Computed values

Compound  Symmetry  Functional  Shear modulus G [GPa]  E [GPa]
KV3O7  Pmmn  r2SCAN+U  25  59
ErCoSi2  Cmcm  r2SCAN meta-GGA  65  169
ScVB4  P6/mmm  r2SCAN meta-GGA  247  551
BiTiNbO6  P1  r2SCAN+U  60  153
YMoN2  P63/mmc  r2SCAN meta-GGA  64  177
Pd3AuSn2  P-3m1  r2SCAN meta-GGA  21  60
NdHBr2  P63/mmc  r2SCAN+rVV10  17  43
NbWNi6  Pmm2  r2SCAN meta-GGA  96  255